Simulation summary

## 4H-SiC (P63mc), B on Si's site next to Mg on Si's site, 4H polytype, charge -1, spin 1, on the quasi-cubic site of Si and the quasi-cubic site of Si, about C1 symmetry, nucleus: B with 4 C at 1.67 to 1.78 Å, part of the defect, 1.67 Å from the atom with the most spin
r²SCAN on HSE06 geometries results
remark: the ground state is unsure; the sign means little, as η is near 1
quadrupole coupling eQVzz/h of ¹¹B: -0.49 MHz

## BN (F-43m), Mg on B's site next to interstitial H, charge +1, spin 1/2, about Cs symmetry, nucleus: B with 4 N at 1.52 to 1.57 Å, 1.52 Å from the atom with the most spin
r²SCAN on HSE06 geometries results
remark: probably depends on the cell's size
quadrupole coupling eQVzz/h of ¹¹B: 0.27 MHz
net spin on the atom (in its Voronoi cell): -0.003 electrons

## rock salt magnesium oxide, complex of a boron-for-magnesium substitution and a sodium-for-magnesium substitution, charge +1, spin 1/2, about C1 symmetry, nucleus: B with 3 O at 1.38 to 1.41 Å and 3 Mg at 2.41 to 2.45 Å, part of the defect, 2.96 Å from the atom with the most spin
r²SCAN on HSE06 geometries results
quadrupole coupling eQVzz/h of ¹¹B: 3.47 MHz
net spin on the atom (in its Voronoi cell): -0.001 electrons